{"formula": "In-Ga-Zn oxide (amorphous, 2:3:1 metal atomic ratio)", "case": "O vacancy holding one H (charge 0; as H on metal; the missing O was bonded to 1 In, 1 Ga and 1 Zn; nearest metals Ga at 1.9 Å, Zn at 2.0 Å, In at 2.1 Å, In at 3.2 Å and In at 3.2 Å)", "xc": "HSE06 on r2SCAN geometries", "remark": "not checked against measurements; a learned potential made the glass; it may ionize in a larger cell; this form is never the stable one in HSE06", "standard deviation of the full EPR spectrum due to In, Ga and H hyperfine splittings [mT]": 845.2, "standard deviation of the full EPR spectrum due to In, Ga and H hyperfine splittings excluding the largest-contributing nucleus [mT]": 22.0, "unpaired-spin participation ratio relative to the cell size (about 170 atoms)": 0.021}
{"formula": "In-Ga-Zn oxide (amorphous, 1:1:4 metal atomic ratio)", "case": "O vacancy holding one H (charge 0; as H on metal; the missing O was bonded to 1 In and 2 Zn; nearest metals Zn at 1.8 Å, Zn at 1.9 Å, In at 2.5 Å, Zn at 2.8 Å and In at 3.0 Å)", "xc": "LAK on r2SCAN geometries", "remark": "not checked against measurements; a learned potential made the glass; this form is never the stable one in HSE06", "standard deviation of the full EPR spectrum due to In, Ga and H hyperfine splittings [mT]": 682.7, "standard deviation of the full EPR spectrum due to In, Ga and H hyperfine splittings excluding the largest-contributing nucleus [mT]": 2.4, "unpaired-spin participation ratio relative to the cell size (about 160 atoms)": 0.029}
{"formula": "amorphous In-Ga-Zn oxide (In:Ga:Zn = 5:1:3)", "case": "O vacancy holding one H (charge 0; as H on metal; the missing O was bonded to 1 Ga and 2 Zn; nearest metals Zn at 1.6 Å, Zn at 2.0 Å, Ga at 2.3 Å, In at 3.1 Å and Ga at 3.4 Å)", "xc": "LAK on r2SCAN geometries", "remark": "not checked against measurements; a learned potential made the glass; it may ionize in a larger cell; this form is never the stable one in HSE06", "standard deviation of the full EPR spectrum due to In, Ga and H hyperfine splittings [mT]": 62.5, "standard deviation of the full EPR spectrum due to In, Ga and H hyperfine splittings excluding the largest-contributing nucleus [mT]": 33.7, "unpaired-spin participation ratio relative to the cell size (about 170 atoms)": 0.059}
{"formula": "amorphous In-Ga-Zn oxide (In:Ga:Zn = 1:4:1)", "case": "O vacancy holding one H (charge 0; as H on metal; the missing O was bonded to 1 In and 2 Ga; nearest metals Ga at 1.7 Å, Ga at 1.9 Å, In at 2.4 Å, Ga at 3.4 Å and Zn at 3.5 Å)", "xc": "LAK on r2SCAN geometries", "remark": "not checked against measurements; a learned potential made the glass; it may ionize in a larger cell; this form is never the stable one in HSE06", "standard deviation of the full EPR spectrum due to In, Ga and H hyperfine splittings [mT]": 131.7, "standard deviation of the full EPR spectrum due to In, Ga and H hyperfine splittings excluding the largest-contributing nucleus [mT]": 39.4, "unpaired-spin participation ratio relative to the cell size (about 170 atoms)": 0.025}
{"formula": "In-Ga-Zn oxide (amorphous, 2:1:3 metal atomic ratio)", "case": "O vacancy holding one H (charge 0; as H on metal; the missing O was bonded to 1 In and 2 Zn; nearest metals Zn at 1.9 Å, In at 2.2 Å, Zn at 2.2 Å, In at 2.8 Å and Zn at 3.1 Å)", "xc": "LAK on r2SCAN geometries", "remark": "not checked against measurements; a learned potential made the glass; it may ionize in a larger cell; this form is never the stable one in HSE06", "standard deviation of the full EPR spectrum due to In, Ga and H hyperfine splittings [mT]": 14.5, "standard deviation of the full EPR spectrum due to In, Ga and H hyperfine splittings excluding the largest-contributing nucleus [mT]": 12.6, "unpaired-spin participation ratio relative to the cell size (about 160 atoms)": 0.035}
{"formula": "amorphous Ga-Zn oxide (Ga:Zn = 1:1)", "case": "O vacancy with one H 2.5 Å away (charge 0; as H on metal; the missing O was bonded to 1 Ga and 2 Zn; the metals nearest to the vacant site are Ga at 1.6 Å, Zn at 1.7 Å, Zn at 2.3 Å, Ga at 3.2 Å and Ga at 3.4 Å)", "xc": "DFT (r2SCAN)", "remark": "not checked against measurements; a learned potential made the glass; this form is never the stable one in HSE06", "standard deviation of the full EPR spectrum due to In, Ga and H hyperfine splittings [mT]": 26.0, "standard deviation of the full EPR spectrum due to In, Ga and H hyperfine splittings excluding the largest-contributing nucleus [mT]": 3.1, "unpaired-spin participation ratio relative to the cell size (about 160 atoms)": 0.043}
{"formula": "amorphous Ga-Zn-O with Ga:Zn = 1:2", "case": "O vacancy holding one H (charge 0; as H on metal; the missing O was bonded to 3 Ga; nearest metals Ga at 1.7 Å, Ga at 1.9 Å, Ga at 2.3 Å, Zn at 3.4 Å and Zn at 3.7 Å)", "xc": "DFT (r2SCAN)", "remark": "not checked against measurements; a learned potential made the glass; it may ionize in a larger cell; this form is never the stable one in HSE06", "standard deviation of the full EPR spectrum due to In, Ga and H hyperfine splittings [mT]": 122.5, "standard deviation of the full EPR spectrum due to In, Ga and H hyperfine splittings excluding the largest-contributing nucleus [mT]": 11.7, "unpaired-spin participation ratio relative to the cell size (about 160 atoms)": 0.035}
{"formula": "In-Ga-Zn oxide (amorphous, 2:1:2 metal atomic ratio)", "case": "O vacancy with one H 3.3 Å away (charge 0; as H on metal; the missing O was bonded to 1 In, 1 Ga and 1 Zn; the metals nearest to the vacant site are In at 1.7 Å, Zn at 2.1 Å, In at 2.2 Å, Ga at 3.4 Å and In at 3.5 Å)", "xc": "DFT (r2SCAN)", "remark": "not checked against measurements; a learned potential made the glass; this form is never the stable one in HSE06", "standard deviation of the full EPR spectrum due to In, Ga and H hyperfine splittings [mT]": 417.7, "standard deviation of the full EPR spectrum due to In, Ga and H hyperfine splittings excluding the largest-contributing nucleus [mT]": 34.3, "unpaired-spin participation ratio relative to the cell size (about 160 atoms)": 0.043}
{"formula": "amorphous In-Ga-O with In:Ga = 1:5", "case": "O vacancy holding one H (charge 0; as H on metal; the missing O was bonded to 1 In and 2 Ga; nearest metals Ga at 1.7 Å, In at 1.9 Å, Ga at 2.3 Å, Ga at 3.3 Å and In at 3.4 Å)", "xc": "DFT (r2SCAN)", "remark": "not checked against measurements; a learned potential made the glass; this form is never the stable one in HSE06", "standard deviation of the full EPR spectrum due to In, Ga and H hyperfine splittings [mT]": 124.9, "standard deviation of the full EPR spectrum due to In, Ga and H hyperfine splittings excluding the largest-contributing nucleus [mT]": 40.7, "unpaired-spin participation ratio relative to the cell size (about 180 atoms)": 0.030}
{"formula": "In-Ga-Zn oxide (amorphous, 5:1:6 metal atomic ratio)", "case": "O vacancy holding one H (charge 0; as H on metal; the missing O was bonded to 1 In, 1 Ga and 1 Zn; nearest metals Ga at 2.0 Å, In at 2.1 Å, Zn at 2.5 Å, Zn at 3.3 Å and Zn at 3.7 Å)", "xc": "LAK on r2SCAN geometries", "remark": "not checked against measurements; a learned potential made the glass; it may ionize in a larger cell; this form is never the stable one in HSE06", "standard deviation of the full EPR spectrum due to In, Ga and H hyperfine splittings [mT]": 559.8, "standard deviation of the full EPR spectrum due to In, Ga and H hyperfine splittings excluding the largest-contributing nucleus [mT]": 10.7, "unpaired-spin participation ratio relative to the cell size (about 160 atoms)": 0.036}
{"formula": "In-Ga-Zn oxide (amorphous, 2:1:1 metal atomic ratio)", "case": "O vacancy with one H 2.0 Å away (charge 0; as H on metal; the missing O was bonded to 1 In, 1 Ga and 1 Zn; the metals nearest to the vacant site are Ga at 1.7 Å, In at 2.3 Å, Zn at 2.6 Å, Zn at 2.9 Å and Ga at 3.4 Å)", "xc": "LAK on r2SCAN geometries", "remark": "not checked against measurements; a learned potential made the glass; this form is never the stable one in HSE06", "standard deviation of the full EPR spectrum due to In, Ga and H hyperfine splittings [mT]": 107.0, "standard deviation of the full EPR spectrum due to In, Ga and H hyperfine splittings excluding the largest-contributing nucleus [mT]": 10.3, "unpaired-spin participation ratio relative to the cell size (about 170 atoms)": 0.030}
{"formula": "low-density a-InGaZnO4 model with ρ = 4.75 g·cm⁻³", "case": "O vacancy with one H 3.1 Å away (charge 0; as H on metal; the missing O was bonded to 1 In, 1 Ga and 1 Zn; the metals nearest to the vacant site are In at 1.7 Å, Zn at 2.2 Å, Zn at 3.2 Å, In at 3.4 Å and Ga at 3.4 Å)", "xc": "LAK on r2SCAN geometries", "remark": "not checked against measurements; a learned potential made the glass; this form is never the stable one in HSE06", "standard deviation of the full EPR spectrum due to In, Ga and H hyperfine splittings [mT]": 579.0, "standard deviation of the full EPR spectrum due to In, Ga and H hyperfine splittings excluding the largest-contributing nucleus [mT]": 12.3, "unpaired-spin participation ratio relative to the cell size (about 170 atoms)": 0.026}
{"formula": "amorphous Ga-Zn oxide (Ga:Zn = 1:5)", "case": "O vacancy holding one H (charge 0; as H on metal; the missing O was bonded to 4 Zn; nearest metals Zn at 2.0 Å, Zn at 2.0 Å, Zn at 2.1 Å, Zn at 2.3 Å and Zn at 3.5 Å)", "xc": "DFT (r2SCAN)", "remark": "not checked against measurements; a learned potential made the glass; it may ionize in a larger cell; this form is never the stable one in HSE06", "standard deviation of the full EPR spectrum due to In, Ga and H hyperfine splittings [mT]": 1.6, "standard deviation of the full EPR spectrum due to In, Ga and H hyperfine splittings excluding the largest-contributing nucleus [mT]": 1.0, "unpaired-spin participation ratio relative to the cell size (about 150 atoms)": 0.056}